{"formula": "orthorhombic LaAsTe (100) on a cubic CaS (100) substrate, lattice match 2", "xc": "r²SCAN+rVV10 with HSE06 band edges", "ΔE_v (LaAsTe relative to CaS) [eV]": 2.76, "ΔE_c (LaAsTe relative to CaS) [eV]": -0.178}